Task: estimate the PBE+D3(BJ) result for WMoSe4 (P-3m1) (+3% biaxial strain in the (0001) plane).
Answer: E_strained − E_unstrained 23.34 meV/atom and average in-plane normal stress (+ tensile, − compressive) 6.104 GPa